Computed values

O5 Ta1 V1 in Pm, under 3 GPa by DFT (LDA) (remark: doubtful) => average electron effective mass 0.95 m₀
ordered Hg₀.₂₅Zn₀.₇₅Te in Cm by DFT (LDA) => average electron effective mass 0.05 m₀
ScAlN2 in R-3m, +2% biaxial strain in the (0001) plane, other dimensions held by DFT (LDA) => average electron effective mass 0.34 m₀
ordered Ga₀.₈Al₀.₂P in Cm, ε_biax = +1% in the (001) plane by DFT-PBEsol (remark: doubtful) => average electron effective mass 0.27 m₀
Ca2 H4 Mg1 O10 P2 in P1̄, ε_biax = -1% in the (001) plane by vdW-DF-C09 => average electron effective mass 0.47 m₀
O3 Sr1 Zr1 in P6₃/mmc by DFT-PBEsol => average electron effective mass 0.64 m₀
CsP4F13 in I-4 by DFT-PBE => average electron effective mass 5.28 m₀
HfZrGe2O8 in I-4, -3% biaxial strain in the (001) plane, other dimensions held by DFT-PBEsol => average electron effective mass 0.85 m₀
Cu2GaAlO4 in P-3m1 by PBE+D3(BJ) => average electron effective mass 0.53 m₀
Cl3 K1 Sr1 in P4/mbm by DFT-r2SCAN => average electron effective mass 0.46 m₀
S1 Se1 Zr1 in P3m1 by r²SCAN+D3(BJ) => average electron effective mass 0.62 m₀
Cd3 Hg1 Mg1 S5 in R3m by DFT (LDA) => average electron effective mass 0.08 m₀